Calculated properties

Formula, Space group, System, Functional, Remark, Result
reaction Si2H6* → SiH3SiH2* + H* on Si-terminated PtSi(011) (axes b < a < c) precovered with 3.8 CH2CHCH2 per nm², -, 1.58 nm² cell, rev-vdW-DF2, not checked against measurements, reaction energy at infinite separation of the adsorbed species -0.57 eV
outward diffusion of O at the Al-terminated γ-TiAl(110) surface, -, "indices of the four-atom cell, the most weakly bound atom of an adsorbed layer of 4.4 O atoms/nm² (3 per cell), with the others left on the surface, from its most stable site 2.15 to 5 Å deep to that up to 2.15 Å deep", RPBE on rescaled rev-vdW-DF2 geometries, "not checked against measurements; the shallow and deep sites lie at nearly one depth; not the effective barrier, as the route passes a lower minimum that would trap the atom", ETS − EIS without zero-point energy 0.83 eV
iridium dioxide, "P42/mnm, No. 136", "vacancy-assisted Si migration, on Ir's site, paired with a vacancy of Ir", PBEsol on r²SCAN geometries, not checked against measurements; activation energies built on it missed their lab check, "migration energy for three-dimensional diffusion 4.17 eV; highest saddle-point energy for solute jumps, relative to the most stable solute–vacancy pair 2.75 eV"
pentamolybdenum trisilicide, "I4/mcm, No. 140", "W5Si3-type structure, in tension along [110], other stresses relaxed", PBEsol, past the first instability in r2SCAN, true tensile stress σ at ε = 27.5% 26.9 GPa
SiO2 on pseudomorphic Si0.75Ge0.25(110) with the in-plane lattice constant of Si, -, "Si dangling bond (backed by three Si, a centre of the Pb family) near the interface, 0.7 Å into the Si0.75Ge0.25 from interface 2, total charge 0, reaction: Si-H + H′2 → Si-H′ + HH′", RPBE + transition-state theory with a kT/h prefactor, one path at one site in one model; the same calculation in HSE06 missed its lab check, log10 of the ZPE-corrected forward rate constant in s⁻¹ at 125 °C -14.5; log10 of the ZPE-corrected forward rate constant in s⁻¹ at 400 °C -3.1; log10(k_rev/s⁻¹) with zero-point energy correction at 125 °C -14.5; log10(k_rev/s⁻¹) with zero-point energy correction at 400 °C -3.0
monoclinic hafnia, -, "C_O–Ta_Hf, charge 0, spin 1/2, on the O site with 4 Hf at a mean 2.20 Å, about C1 symmetry, nucleus: O with 4 Hf at 2.14 to 2.23 Å, 2.75 Å from the atom with the most spin", r²SCAN on HSE06 geometries, this charge is never the stable one; in a test radical the isotropic part was over 25% off the all-electron value, ¹⁷O isotropic hyperfine coupling constant -6.31 MHz; uniaxial hyperfine constant b of the oxygen-17 nucleus (A∥ = a + 2b) -3.41 MHz
"In-Ga-Zn oxide (amorphous, 3:2:1 metal atomic ratio)", -, "O atom (neighbours In at 2.02 Å (which has 4 O), In at 2.09 Å (5 O), In at 2.16 Å (5 O); 2.61 Å from the defect) at an O vacancy (charge 0; the missing O was bonded to 1 In, 1 Ga and 1 Zn; nearest metals Zn at 1.6 Å, Ga at 1.6 Å, In at 2.2 Å, Ga at 3.2 Å and Ga at 3.7 Å), 1 eV broadening, energy scale calibrated to ZnO's measured peak", LAK with a full core hole on r²SCAN geometries, such values missed their lab check; a learned potential made the glass, "O K-edge absorption onset at a cross section of 0.25 Mb 530.99 eV; center of gravity of the O K-edge absorption from 528 to 548 eV 538.20 eV; 1st peak energy in O K-XANES (of 3 peaks) 532.2 eV; O K-edge absorption peak energy (2nd of 3 peaks) 533.3 eV; E_peak (O K-edge absorption, peak 3 of 3) 538.4 eV"
amorphous indium-zinc oxide (1:5 In:Zn), -, "12 O atoms (those within 4 Å of the defect) at an O vacancy (charge 0; the missing O was bonded to 1 In and 3 Zn; nearest metals Zn at 1.6 Å, Zn at 2.1 Å, Zn at 2.3 Å, In at 2.6 Å and Zn at 3.3 Å)", r²SCAN, not checked against measurements; a learned potential made the glass, average initial-state O 1s core-level binding energy shift relative to the same atoms in the defect-free structure 0.00 eV
diffusive transport of phosphorus in the bulk of iridium, -, -, PBEsol, the same calculation in r2SCAN missed its lab check, "relative energy of substitutional P, referenced to the most stable P state there 0.00 eV; energy of the P_Ir–v_Ir pair above the most favourable P configuration there 1.00 eV"
"In-Ga-Zn oxide (amorphous, 5:1:3 metal atomic ratio)", -, "O atom (bonded to 2 In and 1 Ga; 3.79 Å from the defect) at an O vacancy with one H 3.7 Å away (charge +1; as H on metal; the missing O was bonded to 3 In and 1 Zn; the metals nearest to the vacant site are Zn at 1.6 Å, In at 2.1 Å, In at 2.6 Å, Zn at 3.0 Å and In at 3.0 Å)", HSE06 on r²SCAN geometries, such values missed their lab check; a learned potential made the glass, ¹⁷O quadrupolar coupling constant C_Q 3.85 MHz
rhodium metal, "Fm-3m, No. 225", "under a constant hydrostatic pressure of 4 GPa, in tension along [111], other stresses relaxed, stress and strain counted from the hydrostatic state", r²SCAN, "run without spin, though a magnetic state lies lower at the highest stress", strain enthalpy at 1% tensile strain 2.1 meV atom⁻¹; strain enthalpy at 2.5% tensile strain 12.6 meV atom⁻¹; strain enthalpy at 5% tensile strain 47.3 meV atom⁻¹; strain enthalpy at 7.5% tensile strain 99.2 meV atom⁻¹
amorphous gallium-zinc oxide (5:1 Ga:Zn), -, "O atom (bonded to 1 Ga and 3 Zn; 3.07 Å from the defect) at interstitial H (charge -1; as H on metal; nearest metals Zn at 1.6 Å, Ga at 1.7 Å, Ga at 3.0 Å, Ga at 3.1 Å and Ga at 3.6 Å)", r²SCAN, "not checked against measurements; a learned potential made the glass; usually not the lowest form at this charge; without the cell's charged background, about 0.2 eV higher per unit of positive charge; with the core hole its sign may differ", "initial-state ΔBE(O 1s) vs. the O mean in the defect-free film -0.40 eV; O 1s binding energy shift without final-state effects, relative to the same atom in the absence of the defect -0.07 eV"
amorphous gallium-zinc oxide (2:1 Ga:Zn), -, "O atom (bonded to 2 Ga and 2 Zn at 1.85 to 2.23 Å), defect-free, quenched sample 3", LAK on r²SCAN geometries, such values missed their lab check; a learned potential made the glass, ¹⁷O quadrupolar coupling constant C_Q -3.77 MHz
SiHCl3 on NiSi(111) with mixed Ni/Si termination and a Me-amd precoverage of 1.9 per nm², -, "1.54 nm² cell, Me-amd: N,N'-dimethylacetamidinate", RPBE//rev-vdW-DF2, the same calculation in rev-vdW-DF2 missed its lab check on clean surfaces, energy of adsorption (negative = exothermic) 0.31 eV
Ca-Hf co-doped wurtzite AlN with 8.33% Ca and 8.33% Hf on the cation sites, -, "(0001) film at -3% biaxial strain, one quasi-random Al40Ca4Hf4N48 cell, lowest unconstrained path found for polarization reversal in 48 formula units", r²SCAN, not checked against measurements, polarization switching barrier 86.1 meV per formula unit
the aqueous cleavage of the Si-O bond of Si(OH)F2-OH by HF with HCl, -, "3 further explicit waters, etchant at 1 mol/L, its parts already together, associative path", ωB97M-V/SMD//B3LYP-D4, this method missed its lab check, ΔE_elec of the product complex vs. separated reactants -59.9 kJ/mol
pristine Ru(0001), -, "ordered monolayer of the amine C18H39N (R-NH2 → RNH2*, R = octadecyl), 3.97 molecules per nm², 1 per cell", rev-vdW-DF2, this kind of calculation missed its lab check; such tilts were far too large, tail tilt angle θ from the surface normal 46 °
"hydroxylated α-cristobalite SiO2(101) (single silanols, 4.9 OH/nm²)", -, "reaction O-B(OEt)2* + H2O → O-B(OH)(OEt)* + EtOH (co-reactant's ligand exchange; following O-H* + B(OEt)3 → O-B(OEt)2* + EtOH; the grafted B is bonded to one O of the surface), 1.63 nm² cell", transition-state theory on HSE06-D3(BJ)//r²SCAN+rVV10, r2SCAN+rVV10 missed its lab check on barriers; the products lie above the transition state, base-10 logarithm of the forward reaction rate constant (s⁻¹) from the adsorbed complex at 300 °C 5.8; base-10 logarithm of the forward reaction rate constant (s⁻¹) from the adsorbed complex at 400 °C 6.7
dinickel silicide, "Pnma, No. 62", "chromium impurity atoms dissolved, rich limits set by the pure elements or spontaneous vacancies, ignoring other compounds", r²SCAN, not checked against measurements, "equilibrium interstitial diffusion activation energy Q in the Ni-rich limit, measured from its lowest-energy site 4.69 eV; equilibrium interstitial diffusion activation energy Q in the Si-rich limit, measured from its lowest-energy site 5.03 eV"
gaseous SiI3CH3, -, -, ωB97X-D3(BJ), -, permanent dipole moment 1.63 D
a Ga vacancy near the interface of Al2SiO5 on GaN(0001), -, "6.1 Å into the GaN from interface 1, the Ga face, (0001), of GaN against Al2SiO5, at a site bonded to 4 N", HISS, one site in one model; a broken-symmetry spin state; the same calculation in HSE06 missed its lab check, U_eff (q = 0) 0.20 eV
gaseous Ru(iPrCp), -, name: (isopropylcyclopentadienyl)ruthenium, G0W0@ωB97X-D3(BJ)//ωB97X-D3(BJ), not checked against measurements, "ionization energy of occupied level 25, counted from the highest, degenerate levels grouped 22.2 eV; ionization energy of occupied level 26, counted from the highest, degenerate levels grouped 25.0 eV; ionization energy of occupied level 27, counted from the highest, degenerate levels grouped 26.4 eV"
SiH3N(CH3)2* dissociation to N(CH3)2* and SiH3* on the Si-terminated TaSi2(10-12) surface at a precoverage of 6.5 I nm⁻², -, 1.53 nm² cell, rev-vdW-DF2, "the surface itself rearranges; the layer rearranges into a higher form than its reference, and a lower one may exist; the search may have missed a lower arrangement of the layer", "N–Si distance in the transition state, breaking bond 2.37 Å; magnitude of the TS imaginary frequency with the slab atoms held fixed 122 cm⁻¹; net Bader charge on the adsorbate in the activated complex -0.96 e; E_ZPE(TS) − E_ZPE(IS) 0.00 eV"
a free-standing (100) film of 6 cation layers cut from antipolar orthorhombic (Pbca) ZrO2, -, "indexed on a 10.1 × 5.3 × 5.1 Å cell, with 2 NH3 taken up on each face per 27 Å² cell", r²SCAN+rVV10, not checked against measurements; the bare film is only metastable, E_ads per NH3 on the clean slab (negative if exothermic) -1.356 eV